Calculated properties

| formula | space group | method | result |
|---|---|---|---|
| tetragonal K5CuPoO2 | #123 | r²SCAN+rVV10 | electrons per atom (filled shells, O 2p) 5.3; band centre from the valence band top (filled shells, O 2p) -2.17 eV |
| Ca5Co2N6 | C2/c | r2SCAN | field gradient Vzz (Co) 4.91 ×10²¹ V/m²; field gradient's asymmetry (Co) 0.71; quadrupole coupling size (Co) 49.9 MHz; highest NQR line (Co) 10.1 MHz |